DFT results

compound	symmetry	functional	result
rhombohedral CdHg4S4Se	R3m	PET-OMAD-S (machine-learned potential)	softest optical mode frequency at q = 0 (negative if unstable) 17.54 cm^-1
tetragonal HfPdCuGe2	I-4m2	HSE03	mean atomic volume 16.0 A^3/atom